{"formula": "SiO2(101) (α-cristobalite, 4.9 single silanols/nm²)", "case": "reaction O-H* + SiH3(NsBu2) → O-SiH2(NsBu2)* + H2 (first ligand exchange; NsBu2 = di-sec-butylamido), A_cell = 1.63 nm²", "xc": "rev-vdW-DF2//r²SCAN+rVV10", "remark": "r2SCAN+rVV10 missed its lab check on barriers", "activation energy Ea measured from the adsorbed state [eV]": 1.42, "energy of the activated complex with the isolated reactants taken as zero [eV]": 0.73, "back-reaction barrier from the surface-bound products [eV]": 2.25, "largest energy rise from any state to any later state along the reaction coordinate, including product desorption [eV]": 1.42}
{"formula": "amorphous Si3N4 slab bearing 4.3 NH2 and 4.3 NH per square nanometer of surface", "case": "etch step (*N)2(*NH)SiF + HCl(g) → (*N)2SiClF···*NH2 (HCl adding across the Si-N back bond (to *NH)), Si site, starting neighbours F 1.61 Å, N 1.70 Å, N 1.78 Å, N 1.82 Å, 1.16 nm² surface cell", "xc": "RPBE//r²SCAN+rVV10", "remark": "r2SCAN+rVV10 missed its lab check on barriers; a barrierless path may exist; a higher saddle may lie on the way; a proton is already shared or passed in the adsorbed state; its edge-sharing tetrahedra may be unusually reactive; one patch of a glass that a learned potential made; one site of one small amorphous model; other bonds change too; the surface is metastable, as it has a lower form", "Ea (from the adsorbed state) [eV]": 1.32}
{"formula": "Ge(100)-(2×1), with one H on each dimer atom", "case": "etch step (*Ge)2(*GeH)GeF + F(g) → (*Ge)2GeF2 + *GeH• (F• breaking the Ge-Ge dimer bond), 1.28 nm² cell", "xc": "r²SCAN+rVV10", "remark": "this method missed its lab check on barriers; a barrierless path may exist; its electronic state is in doubt; semilocal DFT tends to lower or remove radicals' barriers", "ΔE‡ relative to the initial state [eV]": 0.22, "relative energy of the transition state, with the separated reactants as zero [eV]": -2.98, "activation energy of the reverse reaction [eV]": 0.43}
{"formula": "I/Si(100)-(2×1) with I-Si-Si-I dimers", "case": "etch step (*Si)2(*SiI)SiI + HF(g) → (*Si)2SiIF + *SiHI (HF breaking the Si-Si dimer bond), A_cell = 1.18 nm²", "xc": "r²SCAN+rVV10", "remark": "this method missed its lab check on barriers; a higher saddle may lie on the way; a lower path may exist; includes the strain of a crowded layer", "Ea (from the adsorbed state) [eV]": 2.37, "transition-state energy minus the sum of the isolated reactant energies [eV]": 2.14, "reverse barrier height [eV]": 1.93}
{"formula": "Si0.5Ge0.5(100)-(2×1):H (one H per dimer atom)", "case": "etch step (*Ge)2(*SiH)Ge• + HCl(g) → (*Ge)2(*SiH)GeCl + H(g) (the dangling bond taking Cl from HCl), A_cell = 1.22 nm²", "xc": "HSE06-D3(BJ)//r²SCAN+rVV10 with a ωB97M-V cluster correction", "remark": "r2SCAN+rVV10 missed its lab check on barriers; one random arrangement of the alloy; semilocal DFT tends to lower or remove radicals' barriers", "Ea (from the adsorbed state) [eV]": 1.28, "transition-state energy minus the sum of the isolated reactant energies [eV]": 1.09, "energy barrier for the back reaction from the adsorbed product complex [eV]": 0.24, "overall activation barrier including desorption (largest uphill energy difference from any state to a later one) [eV]": 1.28}
{"formula": "fluorinated monoclinic HfO2(-111) surface at a F coverage of 18.3 nm⁻²", "case": "ligand transfer F* + TiCl4 → Cl* + TiFCl3, which hands Cl to a top Hf atom (originally bonded to 5 F and 3 O; already with 2 Cl in place of as many F; already 2.8 Å from its original site), 1.31 nm² slab cell", "xc": "r²SCAN+rVV10", "remark": "this method missed its lab check on barriers; a higher saddle may lie on the way; a ligand has nearly transferred in the adsorbed state; a lower path may exist; the barrier may be largely the molecule's release from another site; the starting surface has a lower form; the surface is metastable, as it has a lower form", "Ea from the adsorbed state [eV]": 1.54}
{"formula": "Ta(110) at a terrace loading of 0.8 F/nm²", "case": "etch step *TaF3 + *F → TaF4(g) (the Ta is an adatom, and takes F from the terrace), 1.23 nm² slab cell", "xc": "rev-vdW-DF2//r²SCAN+rVV10", "remark": "not checked against measurements; a higher saddle may lie on the way; its electronic state is in doubt", "energy barrier [eV]": 0.45}
{"formula": "AlSb(110) surface without adsorbates", "case": "reaction Ga(C2H5)3(g) → Ga(C2H5)2* + C2H5* (dissociative adsorption; Ga(C2H5)2 goes to the Sb atom and C2H5 to the Al atom) at two bonded surface atoms (bare Al and bare Sb), in-plane supercell area 1.61 nm²", "xc": "r²SCAN+rVV10", "remark": "this method missed its lab check on barriers", "Ea from the adsorbed state [eV]": 0.02, "ΔE‡ measured from the infinitely separated reactants [eV]": -1.24, "activation energy of the reverse reaction [eV]": 0.44, "effective energy barrier (largest climb from any state to any later state on the path) [eV]": 0.02}
{"formula": "(0001) face of 4H-SiC with one OH bound to each top Si atom", "case": "reaction O-H* + Ti(NMe2)4 → O-Ti(NMe2)3* + HNMe2 (first ligand exchange), in-plane supercell area 0.98 nm²", "xc": "RPBE//r²SCAN+rVV10", "remark": "r2SCAN+rVV10 missed its lab check on barriers; on the hexagonally stacked one of this polytype's two terraces", "Ea from the adsorbed state [eV]": 0.56, "ΔE‡ measured from the infinitely separated reactants [eV]": 1.23, "reverse barrier height with respect to the products in their adsorbed state [eV]": -0.59}